Calculated properties

* antimonselite (antimony triselenide), Gd substituting for Sb, Wyckoff 4c, CN = 6 (Se), d_avg = 2.95 Å: r²SCAN+rVV10 distance from the Gd atom to its nearest neighbour, Se (charge +2) 2.88 Å, displacement of the Gd atom from the lattice site (charge +2) 0.71 Å, distance from the Gd atom to its nearest neighbour, Se (charge 0) 2.90 Å, displacement of the Gd atom from the lattice site (charge 0) 0.43 Å, distance from the Gd atom to its nearest neighbour, Se (charge -2) 2.87 Å, displacement of the Gd atom from the lattice site (charge -2) 0.47 Å